| Formula | System | Functional | Remark | Result |
|---|---|---|---|---|
| aminated monoclinic HfO2(001), with 3.8 bridging NH2 and 3.8 bridging OH per nm² | reaction MoO2Cl2 → MoO2Cl* + Cl*, 1.06 nm² cell, gas at 10 Pa | transition-state theory on r²SCAN+rVV10 | this method missed its lab check on sticking probabilities; a lower path may exist; the product can fall back, so it assumes a further step that takes 1 s; the slab has a lower form | log10 of net reaction events per site per second at 150 °C, disregarding competing reactions -6.0; log10 of net reaction events per site per second at 250 °C, disregarding competing reactions -4.9; log10 of net reaction events per site per second at 350 °C, disregarding competing reactions -4.1; log10 of net reaction events per site per second at 450 °C, disregarding competing reactions -4.7 |
| clean W(110) surface | reaction Hf(NMe2)4 → C8H23HfN4* + H* (by C-H scission; Hf(NMe2)4 = tetrakis(dimethylamido)hafnium) at a full inhibitor layer of butyltrihydroxysilane (bound by Si(nBu)(OH)3 → SiC4H11O3* + ½ H2; 5.4 per nm²), less one molecule per cell,, 1.48 nm² cell, gas at 10 Pa | transition-state theory on r²SCAN+rVV10 | not checked against measurements; from a constrained structure, not a true saddle; the reference layer relaxed to a lower form; with estimated vibrations | log10 of the first-order pre-exponential factor for reaction of the adsorbed species in s⁻¹ at 250 °C 8.5; log k (base 10, k in s⁻¹) for the surface reaction from the adsorbed state at 250 °C -36.5 |
| TiN (100), bare | MoCl5 adsorbed on a full inhibitor layer of benzenethiol (bound by PhSH → C6H5S* + ½ H2; 2.8 per nm²), 1.78 nm² cell | r²SCAN+rVV10 | not checked against measurements | adsorption energy of the intact molecule, negative when bound -3.14 eV |
| clean Cu(111) surface | reaction Ru(EtCp)2 → C14H17Ru* + H* (by C-H scission; Ru(EtCp)2 = bis(ethylcyclopentadienyl)ruthenium) at a full inhibitor layer of imidazole (bound by imidazole → C3H3N2* + ½ H2; 6.1 per nm²), less one molecule per cell,, 1.48 nm² cell | r²SCAN+rVV10 | - | Bader net atomic charge of the reacting Cu at the saddle point 0.15 e; Bader net atomic charge of the reacting C at the saddle point -0.17 e; Bader net atomic charge of the reacting H at the saddle point -0.08 e |
| bare Ru(0001) | reaction [C5H14NSi]* + Hf(OtBu)4 → OtBu* + [C5H14NSi]Hf(OtBu)3* (Hf(OtBu)4 = tetrakis(tert-butoxo)hafnium) at a full inhibitor layer of (dimethylamino)trimethylsilane (bound by SiMe3(NMe2) → SiC5H14N* + ½ H2; 1.9 per nm²), 1.57 nm² cell | rev-vdW-DF2//r²SCAN+rVV10 | not checked against measurements; a structure isn't fully relaxed; from a constrained structure, not a true saddle | activation barrier relative to the adsorbed state 2.99 eV |
| clean Ir(111) surface | reaction C4H9S* → C4H9* + S* at a full inhibitor layer of butanethiol (bound by BuSH → C4H9S* + ½ H2; 5.7 per nm²), 1.59 nm² cell | rev-vdW-DF2//r²SCAN+rVV10 | r2SCAN+rVV10 missed its lab check on layers' densities and losses | kinetic barrier 0.66 eV |
| bare NiSi(010), in the setting Pnma, whose b is the shortest axis versus amorphous HfO2 with 6.7 OH per nm² | initial uptake of tetrakis(dimethylamido)hafnium with no inhibitor, precursor at 10 Pa | transition-state theory on r²SCAN+rVV10 (no better than guessing on published processes) | this method missed its lab check on sticking probabilities; first steps on ideal surfaces, not a film's selectivity; one patch of a glass that a learned potential made; the slab has a lower form; this approach missed its lab check on selectivity; uptake on NiSi(010) may be too high | lg of the uptake rate on NiSi(010) relative to that on HfO2, at 150 °C 0.0; lg of the uptake rate on NiSi(010) relative to that on HfO2, at 250 °C 0.0; lg of the uptake rate on NiSi(010) relative to that on HfO2, at 350 °C 0.0 |
| a-SiO2 (4.1 OH/nm²) | reaction O-[C4H12NSi]* + Mo(NMe2)4 → O-Mo(NMe2)3* + [C4H12NSi]NMe2 (Mo(NMe2)4 = tetrakis(dimethylamido)molybdenum) at a full inhibitor layer of bis(dimethylamino)dimethylsilane (bound by SiMe2(NMe2)2 + H* → SiC4H12N* + C2H7N; 2.1 per nm²), less one molecule per cell,, 1.45 nm² cell, gas at 10 Pa | transition-state theory on HSE06-D3(BJ)//r²SCAN+rVV10 | not checked against measurements; an unconfirmed saddle; one patch of a glass that a learned potential made; the reference layer relaxed to a lower form; the slab has a lower form; with estimated vibrations | log10 of net reaction events per site per second at 150 °C, disregarding competing reactions -21.6; log10 of net reaction events per site per second at 250 °C, disregarding competing reactions -18.2; log10 of net reaction events per site per second at 350 °C, disregarding competing reactions -15.8 |
| a-Al2O3 with 7.2 F/nm² | reaction Ru(dmbd)(CO)3 → Ru(dmbd)(CO)2* + CO (Ru(dmbd)(CO)3 = tricarbonyl(2,3-dimethylbutadiene)ruthenium), 1.11 nm² cell | r²SCAN+rVV10 | one patch of a glass that a learned potential made; the slab has a lower form | length of the new Ru-F bond in the product 2.31 angstrom |
| amorphous Si3N4 with 4.3 NH2 and 4.3 NH per nm², carrying the product of CoCp(CO)2 → Co(C5H5)(CO)* + CO | reaction Co(C5H5)(CO)* + H2 → Co(C5H5)(CO)(H2) (which leaves the surface, with the co-reactant's H-H bond parted), 1.16 nm² cell | rev-vdW-DF2//r²SCAN+rVV10 | not checked against measurements; a lower path may exist; a spin crossing wasn't calculated; a structure isn't fully relaxed; its edge-sharing tetrahedra may be unusually reactive; its electronic state is in doubt; one patch of a glass that a learned potential made; the precursor's own reaction is doubtful; the slab has a lower form | activation barrier relative to the adsorbed state 1.14 eV; transition-state energy relative to the separated reactants 1.04 eV |
| Ge(100)-(2×1):H with one H per dimer atom | reaction AsH3 → AsH2* + H*, 1.28 nm² cell | ωB97M-V//r²SCAN+rVV10 | r2SCAN+rVV10 missed its lab check on barriers | activation barrier relative to the adsorbed state 2.44 eV; transition-state energy relative to the separated reactants 2.13 eV |
| clean Mo(110) surface | AlCl3 adsorbed on a full inhibitor layer of (dimethylamino)trimethylsilane (bound by SiMe3(NMe2) → SiC5H14N* + ½ H2; 2.0 per nm²), less one molecule per cell,, 1.54 nm² cell | rev-vdW-DF2//r²SCAN+rVV10 | not checked against measurements | adsorption energy of the intact molecule, negative when bound -2.89 eV |